Computed values

Task: estimate the rev-vdW-DF2 result for gallium incorporated at one Si lattice site 2.5 Å beneath the Si-terminated (112) surface of MoSi2 (tetragonal).
Answer: height h of Ga above the top atoms of the bare surface -2.47 Å, deviation of the gallium atom from the regular lattice position 0.03 Å, shortest d(Ga–Si) 2.47 Å, shortest d(Ga–Mo) 2.60 Å, Ga Bader charge 0.09 e and maximum host-atom displacement Δr_max 0.14 Å